Compound & Case & Method & Remark & Result \\
\hline
Cu(hfac)2 adsorbed on Al/Cu-terminated θ-CuAl2(101) & hfac: hexafluoroacetylacetonate & optB88-vdW//rev-vdW-DF2 & the same calculation in rev-vdW-DF2 missed its lab check on binding energies; a bond is so stretched that an adsorbate may be little more than its pieces; some starts fell apart, so it may be short-lived & harmonic Gibbs free energy of adsorption at 10 Pa and 200 °C -2.81 eV; harmonic Gibbs free energy of adsorption at 10 Pa and 300 °C -2.52 eV; harmonic Gibbs free energy of adsorption at 10 Pa and 400 °C -2.23 eV \\
Al(N(CH3)2)2(Me-amd) adsorbed on Al-terminated RuAl(100) & Me-amd: N,N'-dimethylacetamidinate & rev-vdW-DF2 & this method missed its lab check on binding energies & harmonic Gibbs free energy of adsorption at 10 Pa and 400 °C -0.13 eV \\
cyclo[C(CH3)CH2CH2CH2CH] adsorbed on Al-terminated D023-ZrAl3(110) & - & r2SCAN+rVV10//rev-vdW-DF2 & the same calculation in rev-vdW-DF2 missed its lab check on binding energies & harmonic Gibbs free energy of adsorption at 10 Pa and 200 °C 0.50 eV; harmonic Gibbs free energy of adsorption at 10 Pa and 300 °C 0.78 eV; harmonic Gibbs free energy of adsorption at 10 Pa and 400 °C 1.05 eV \\